1. diamond cubic elemental silicon, defect pair of a substitutional Te dopant and a Si vacancy, net spin moment: 1 μB for charge -1, 0 μB for charge -2: HISS + one-dimensional multiphonon theory with HSE06 coupling (remark: it has rearranged away from the named sites; one vibration describes it poorly; the carrier changes its orbital on the way; depends on where the coupling is taken; such values missed their lab check badly, and real capture can be far faster) σn (direct multiphonon, 300 K, q = -1) 4e-20 cm²